Computed values

Formula  System  Method  Remark  Result
AlHCl* → AlH* + Cl* on Mo(110)  -  harmonic transition-state theory on RPBE//rev-vdW-DF2  further bonds break past the saddle  log10 k_fwd (s⁻¹) at 200 °C 4.9; log10 k_fwd (s⁻¹) at 300 °C 6.1; log10 k_fwd (s⁻¹) at 400 °C 7.0; log10 of the site-normalized backward rate constant in s⁻¹ at unit coverages, 300 °C 8.9
aqueous cleavage of the Si-O bond of Si(CH2Cl)(OH)2-OSiH3 (a cluster model of a low-k film or a silane's monolayer) by HF with H3O⁺  3 further explicit waters, etchant at 1 mol/L, its parts already together, associative path  ωB97M-V/C-PCM//B3LYP-D4  this method missed its lab check; the vibrations don't confirm a saddle  ΔG(TS4) vs. separated reactants (Si–O cleavage, 25 °C) 39.0 kJ/mol
bare cubic TaN(100), distorted  reaction H2 → H* + H* (with one H going to the surface's N), 1.54 nm² cell  RPBE//r2SCAN+rVV10  not checked against measurements; a structure isn't fully relaxed; its electronic state is in doubt; the ideal slab's distortion is peculiar to this cell  reaction energy to the adsorbed products, relative to the separated reactants -0.17 eV
InGaZnO4 (amorphous)  O atom (bonded to 1 Ga and 2 Zn; 2.49 Å from the defect) at an O vacancy holding two H (charge +2; as one H on metal and a hydroxyl; the missing O was bonded to 2 In, 1 Ga and 1 Zn; nearest metals In at 2.0 Å, Zn at 2.1 Å, Ga at 2.3 Å, In at 2.8 Å and Zn at 3.2 Å)  HSE06 on r2SCAN geometries  such values missed their lab check; a learned potential made the glass  ¹⁷O quadrupole coupling constant (C_Q) 5.85 MHz
bare Ru(0001) substrate  ordered monolayer of the phosphonic acid C6H7O3P (R-PO(OH)2 → RPO3H* + ½ H2, R = phenyl), 4.54 molecules per nm², 2 per cell  r2SCAN+rVV10 on rev-vdW-DF2 geometries  this kind of calculation missed its lab check; such changes were mostly too negative  work function shift ΔΦ on coating -2.78 eV
α-cristobalite SiO2(101) with 4.9 single silanols per nm²  reaction O-H* + Ru(EtCp)(dmpd) → O-Ru(EtCp)* + Hdmpd (first ligand exchange; dmpd = 2,4-dimethylpentadienyl), 1.63 nm² cell  r2SCAN+rVV10  this method missed its lab check on barriers  activation barrier from the adsorbed state 1.08 eV; ETS − E(separated reactants) 0.06 eV; reverse reaction barrier relative to the adsorbed product state 0.67 eV; maximum uphill energy along the full pathway through desorption, from any state to any later one 2.48 eV
diamond cubic Si  vanadium interstitial defect, charge 0, spin 5/2, about Td symmetry, nucleus: Si with 4 Si at 2.36 Å, 6.09 Å from the atom with the most spin, mean of 24 alike  HSE06  the ground state is unsure  spin density integrated over the atom's Voronoi cell 0.008 electrons; s-orbital spin population in the atom's PAW sphere 0.001 electrons; local p-channel spin population (PAW-sphere projection) 0.002 electrons
HfCl3 on the Hf/N-terminated (100) surface of HfN  -  rev-vdW-DF2  this method missed its lab check on binding energies  harmonic Gibbs free energy of adsorption at 10 Pa and 200 °C -2.60 eV; harmonic Gibbs free energy of adsorption at 10 Pa and 300 °C -2.31 eV; harmonic Gibbs free energy of adsorption at 10 Pa and 400 °C -2.02 eV